| formula | symmetry | method | remark | result | lab value |
|---|---|---|---|---|---|
| BaMgMo2O8 | P-3m1 | r2SCAN | - | high-frequency dielectric constant ε∞ (r2SCAN) 2.95 | - |
| LiYC | P-6m2 | HSE06 | - | calculated density 4.44 g/cc; energy relative to competing phases 400 meV/atom | - |
| Br2CaGa2Se2 | P3m1 | a fit to the RPA's screening (on r²SCAN's bands) | - | screening wavenumber 1.17 Å⁻¹ | - |
| 24R-CSi | - | HSE06 | - | calculated E_gap 2.61 eV | band gap 2.73 eV (24R, indirect, exciton energy gap (exciton binding energy not added), low temperature, optical absorption and luminescence) |
| Sr2(CO3)(SeO3) | Pm | r2SCAN | - | volume 14.2 Å³ per atom | - |
| PbSn(BF4)F3 | Cc | r2SCAN | - | calculated density 4.89 g/cc; cohesive energy Ec 4.60 eV/atom | - |
| Ga2LiZr | Fm-3m | PBEsol | - | net magnetization 0.00 μB per atom | - |
| BeMgSi | P6_3/mmc | r2SCAN | - | calculated density 2.20 g/cc; cohesive energy Ec 3.39 eV/atom; Fermi-level density of states 0.127 per eV per atom | - |
| CdRbSe4V | I-4 | r²SCAN+rVV10 | without LO-TO splitting | highest Γ-point phonon frequency 365 1/cm | - |
| Li3HgN | Pm-3m | r²SCAN+rVV10 | - | calculated E_gap 0.00 eV | - |
| rhombohedral KNbO3 | R3m | G0W0 with spin-orbit coupling | - | calculated E_gap 3.94 eV | - |
| BeF7LiSn | P2_1/c | r²SCAN+rVV10 | - | calculated E_gap 6.06 eV | - |